Computed values

| compound | symmetry | theory | result |
|---|---|---|---|
| TiNbMn | I4mm | r²SCAN | mean Bader charge on titanium atoms 1.02 e; mean Bader charge on niobium atoms 0.00 e; mean Bader charge on manganese atoms -1.02 e |
| thallium(I) iodate | R3m | r²SCAN | bulk modulus B 28 GPa |
| Au3GeP7 | P2_1/m | HSE | calculated SOC-corrected band gap 0.00 eV |
| intermetallic Sc5Mg4Al | P4/mmm | r²SCAN | log-log slope of magnetic moment versus volume 1.14; bulk modulus B 56.0 GPa |
| V2W | P-3m1 | r²SCAN | magnetic moment per atom 0.12 Bohr magnetons per atom |
| CrHP2O7·7H2O | P-1 | r2SCAN+U+rVV10 | hole effective mass along a direction 4° from [1−11] 13 mₑ |
| BaRhAl2 | Cmcm | r²SCAN | Vzz at the Ba nucleus -14.3 ×10²¹ V/m²; EFG asymmetry (Ba) 0.72; unsigned quadrupole coupling constant (QCC) of Ba 81.5 MHz; Ba NQR frequency ν_NQR (highest line) 44.1 MHz; Vzz at the Rh nucleus 8.98 ×10²¹ V/m²; EFG asymmetry (Rh) 0.06 |
| intermetallic HfFeCoSn | F-43m | r²SCAN | magnetic moment per atom 0.00 Bohr magnetons per atom |
| Tl2UO2F4 | C2/m | r2SCAN+rVV10 | average electron effective mass 42.00 mₑ |
| intermetallic PdZn8 | I4/mmm | r²SCAN | Pd 4d PDOS at EF (states/eV/Pd atom) 0.085; Zn 3d PDOS at EF (states/eV/Zn atom) 0.005 |
| intermetallic Ba3Au4 | Immm | r²SCAN | wavelength of the reflectance dip 550 nm; reflectance at the dip 36 % |
| Zn2Te2O7 | P1 | r2SCAN shifted to the HSE06 gap | photon energy at which the direct absorption coefficient reaches 1 μm⁻¹ 3.30 eV; calculated onset energy in excess of the band gap Eg 0.13 eV; photon energy at which the direct absorption coefficient reaches 10 μm⁻¹ 4.04 eV; direct absorption coefficient at 589 nm 0.00 per μm; ideal PCE at 0.5 μm absorber thickness (direct transitions only) 2.1 % |
| Li4MnNb2WO12 | P1 | HSE | maximum absolute local magnetic moment on Mn (atomic-sphere integration) 2.62 Bohr magnetons |
| intermetallic Fe2Pd3Ag | P4/mmm | r²SCAN | Js 0.97 T; spin polarization at EF -66 % |
| intermetallic ScHf2Zn | I4/mmm | r²SCAN | on-site magnetic moment m_Sc 0.04 Bohr magnetons |
| rubidium potassium oxide Rb12KO7 | R-3 | r2SCAN+rVV10 | ħω_p 0.51 eV; root-mean-square Fermi velocity 0.71 ×10⁵ m/s; ρ0λ product 142 ×10⁻¹⁶ Ω m²; min. plasma freq. 0.25 eV; max. plasma freq. 0.81 eV; product of bulk resistivity and mean free path (ρ0λ) along the optimal axis 61.1 ×10⁻¹⁶ Ω m² |